First-principles data

When cleavage of the Ru(CO)3(NH3)–CO bond in gas-phase Ru(CO)4(NH3) is calculated with PBE0-D3(BJ)//ωB97X-D3(BJ) (remark: not checked against measurements), the BDE at 0 K is 1.27 eV.
We ran PBE0-D3(BJ)//ωB97X-D3(BJ) on cleavage of the Co(OH)–O bond in gas-phase CoO(OH) (remark: not checked against measurements) and found that its BDE at 0 K is 4.37 eV.
We ran PBE0-D3(BJ)//ωB97X-D3(BJ) on cleavage of the SnFCl2–F bond in gas-phase SnF2Cl2 (remark: not checked against measurements) and found that its BDE at 0 K is 4.42 eV.
We ran r²SCAN-D4//ωB97X-D3(BJ) on the gas-phase dissociation Ta(OMe)4 → Ta(OMe)3 + OCH3 (remark: not checked against measurements) and found that its BDE at 0 K is 3.95 eV.
We ran ωB97M-V//ωB97X-D3(BJ) on the gas-phase dissociation BBr3(OMe2) → BBr3 + Me2O (remark: not checked against measurements) and found that its BDE at 0 K is 0.60 eV.
When the gas-phase dissociation TaCl4(NMe2) → TaCl3(NMe2) + Cl is calculated with r²SCAN-D4//ωB97X-D3(BJ) (remark: not checked against measurements), the BDE at 0 K is 3.90 eV.
We ran PBE0-D3(BJ)//ωB97X-D3(BJ) on the gas-phase dissociation HfCl2(OH)2 → HfCl(OH)2 + Cl (remark: not checked against measurements) and found that its BDE at 0 K is 5.26 eV.
We ran r²SCAN-D4//ωB97X-D3(BJ) on the gas-phase dissociation GeF4(OH2) → GeF3(OH2) + F (remark: not checked against measurements) and found that its BDE at 0 K is 5.10 eV.